{"formula": "aqueous conversion of [Co(SO4)(OH)(H2O)4] (octahedral, singlet, ligand bound by 1 sulfuryl O) to [Co(SO4)(OH)(H2O)3] (octahedral, quintet, ligand bound by 2 sulfuryl O)", "case": "balanced by liquid water; ligand, in any protonation state: sulfate", "xc": "r2SCAN-D4/SMD//B3LYP-D4 with no outer waters", "remark": "not checked against measurements", "standard Gibbs energy change at 25 °C [kJ/mol]": 10.0}
{"formula": "molybdenum disilicide", "sg": "I4/mmm", "case": "Mn diffusing by the vacancy mechanism, on Mo's site, paired with a vacancy of Mo, rich limits set by the pure elements or spontaneous vacancies, ignoring other compounds", "xc": "optB86b-vdW on r2SCAN geometries", "remark": "the same calculation in r2SCAN missed its lab check; may not be converged with the cell's size; an upper bound; a lower path may be missing; diffusion in real samples may be far faster", "activation energy of diffusion with equilibrium vacancies (Mo-rich) [eV]": 9.39, "activation energy of diffusion with equilibrium vacancies (Si-rich) [eV]": 8.01}
{"formula": "aqueous-phase OH⁻ attack cleaving the Hf–N linkage of the HfF3-NH2 cluster representing an oxidized hafnium nitride surface", "case": "3 further explicit waters, etchant at 1 mol/L, hydrolysis", "xc": "LC-ωPBE-D3(BJ)/SMD//B3LYP-D4", "remark": "this method missed its lab check; the change with temperature is unreliable; the metal has fewer neighbors than in many solids, so may react far more easily than its film; the metal may hold too few waters; ωB97M-V's barriers on metals are below measured ones", "log10 of the Eyring rate per bond in s⁻¹ (80 °C, 1 mol/L of etchant)": 4.3}
{"formula": "cobalt disilicide", "sg": "Fm-3m", "case": "random distribution of Cu on the Co sublattice, 2.9 per 100 lattice sites, or 9% of the Co sites", "xc": "GGA-PBEsol", "shortest distance from Cu to the nearest Cu [Å]": 3.78, "shortest distance from Cu to the nearest Co [Å]": 3.74, "shortest distance from Cu to the nearest Si [Å]": 2.34, "shortest distance from Co to the nearest Co [Å]": 3.74, "shortest distance from Co to the nearest Si [Å]": 2.25, "shortest distance from Si to the nearest Si [Å]": 2.59}
{"formula": "titanium disilicide", "sg": "Cmcm", "case": "C_i diffusion, at the highest saddle for diffusion in three dimensions, C next to 3 Si and 2 Ti", "xc": "r²SCAN", "Bader charge of C [e]": -2.66, "Bader volume of C [Å³]": 13.6}
{"formula": "Ruddlesden-Popper phase Sr5Ti4O13 with 2 Ba substituted for Sr in a cell of 2 formula units", "case": "lowest arrangement found, stress-free, space group Cc", "xc": "GGA-PBEsol", "remark": "not checked against measurements", "lowest zone-center optical phonon (44-atom cell, no LO-TO splitting) [cm-1]": 43, "highest zone-center optical phonon (44-atom cell, no LO-TO splitting) [cm-1]": 812}
{"formula": "(101)-oriented alpha-cristobalite SiO2 with a silanol number of 4.9 OH/nm2 (all single silanols)", "case": "reaction La-O-H* + InMe3 → La-O-InMe2* + CH4 (next cycle's ligand exchange; following O-H* + LaCp3 → O-La(C5H5)2* + CpH and then O-La(C5H5)2* + H2O → O-La(C5H5)(OH)* + CpH and then O-La(C5H5)(OH)* + H2O → O-La(OH)2* + CpH; the grafted La is bonded to two O and two OH of the surface), 1.63 nm² cell", "xc": "HSE06-D3(BJ)//r2SCAN+rVV10", "remark": "the reference surface relaxed to a lower form; the starting fragment isn't quite the equation's", "computed gap of the thin slab with its surface states (before the step) [eV]": 6.59, "highest occupied level of the slab (before the step, relative to vacuum) [eV]": -7.80, "lowest unoccupied level of the slab (before the step, relative to vacuum) [eV]": -1.21, "computed gap of the thin slab with its surface states (at the transition state) [eV]": 5.17, "computed gap of the thin slab with its surface states (after the step, with any gaseous product gone) [eV]": 5.98, "highest occupied level of the slab (after the step, with any gaseous product gone, relative to vacuum) [eV]": -7.30}
{"formula": "α-aluminum oxide", "sg": "R-3c", "case": "complex of La at the Al position and Ge at the Al position (LaAl–GeAl), charge +2, spin 1/2, about C1 symmetry, nucleus: O with 4 Al at 1.84 to 1.98 Å, 2.74 Å from the atom with the most spin", "xc": "DD-PBE0 on HSE06 geometries", "isotropic ¹⁷O hyperfine coupling a [MHz]": -4.57, "axial ¹⁷O hyperfine coupling b (A∥ = a + 2b) [MHz]": -4.49, "quadrupole coupling eQVzz/h of ¹⁷O [MHz]": 2.26, "net spin on the atom (in its Voronoi cell) [electrons]": 0.023}
{"formula": "amorphous ternary oxide containing indium and zinc in a mole ratio of 5 to 1", "case": "O atom (bonded to 3 In; 2.61 Å from the defect) at interstitial H (charge +1; as a hydroxyl; nearest metals In at 2.6 Å, In at 2.7 Å, In at 2.7 Å, In at 2.8 Å and In at 2.8 Å)", "xc": "HSE06 on r2SCAN geometries", "remark": "such values missed their lab check; a learned potential made the glass", "quadrupole coupling C_Q of ¹⁷O [MHz]": 5.02}
{"formula": "a-In2O3", "case": "reaction In-O + H2 → In-H + H-O of one molecule with one In-O bond, at one 2.05 Å bond picked for a low product, with the attacked In bonded to 5 O, and the leaving O to 3 In at angles of 100° and 141° to the bond", "xc": "PBE0-D3(BJ) on r2SCAN+rVV10 geometries", "remark": "a learned potential made the glass; reducing the cations instead may be far more favourable; the attacked bond doesn't fully break", "computed gap of the cell at Γ (at the transition state) [eV]": 2.51, "computed gap of the cell at Γ (in the product) [eV]": 3.04}
{"formula": "conversion of [Sb(OH)6]⁻ by C2H2O4 into [Sb(C2O4)(OH)4]⁻ plus 2 H2O in aqueous solution", "case": "ligand, in any protonation state: oxalate", "xc": "ωB97M-V/SMD//B3LYP-D4 with no outer waters", "remark": "not checked against measurements, and ωB97M-V/SMD's mean absolute error on binding constants is 9.3 log units", "log10 of the equilibrium constant at 25 °C": 11.6, "standard Gibbs energy of reaction at 25 °C [kJ/mol]": -65.9}
{"formula": "bare (111)-oriented iridium surface", "case": "O atom (bonded to C and Ti, and to Ir of the surface; one of 3 alike) of intact adsorbed Ti(OiPr)4, coverage 0.63 per nm²", "xc": "RPBE ΔSCF on r2SCAN+rVV10 geometries", "remark": "not checked against measurements", "core-level O 1s binding-energy shift (relative to O bonded to C and Ti in gaseous Ti(OiPr)4, after adding the adsorbate-free surface's work function) [eV]": 0.53}
{"formula": "SiMe3Cl adsorbed on 4H-SiC(000-1), with one H on each top C atom", "case": "coverage 1.02 per nm², intact", "xc": "rev-vdW-DF2//r2SCAN+rVV10", "remark": "not checked against measurements", "adsorption energy (negative if bound) [eV]": -0.34}
{"formula": "O-vacancy–2H complex near the interface of an Al2O3 overlayer on GaN(0001)", "case": "1.1 Å into the amorphous Al2O3 from interface 1, the Ga face, (0001), of GaN against Al2O3", "xc": "HSE", "remark": "one site in one model; this method missed its lab check", "transition level above valence band of GaN (+2/0) [eV]": 2.33}
{"formula": "amorphous ternary oxide containing gallium and zinc in a mole ratio of 2 to 1", "case": "O atom (bonded to 2 Ga and 1 Zn; 2.87 Å from the defect) at an O vacancy holding two H (charge +2; as one H on metal and a hydroxyl; the missing O was bonded to 2 Ga and 1 Zn; nearest metals Ga at 1.7 Å, Zn at 2.0 Å, Ga at 2.5 Å, Zn at 2.9 Å and Ga at 3.1 Å)", "xc": "r²SCAN", "remark": "such values missed their lab check; a learned potential made the glass; includes a lasting rearrangement of the glass", "quadrupole coupling C_Q of ¹⁷O [MHz]": 4.63, "field-gradient asymmetry η": 0.45}
{"formula": "wurtzite aluminum nitride", "sg": "P63mc", "case": "complex of the N self-interstitial and B at the Al position (N_i–B_Al), charge 0, spin 1/2, about Cs symmetry, nucleus: Al with 4 N at 1.88 to 1.91 Å, 4.21 Å from the atom with the most spin, mean of 2 alike", "xc": "r2SCAN on HSE06 geometries", "remark": "the isotropic part lacks core polarization", "isotropic ²⁷Al hyperfine coupling a [MHz]": 5.75, "axial ²⁷Al hyperfine coupling b (A∥ = a + 2b) [MHz]": 0.65}